When tetragonal NbMoCr2C2 [P4mm] is calculated with r2SCAN meta-GGA (remark: doubtful), the mean Cr NN distance is 1.933 Å.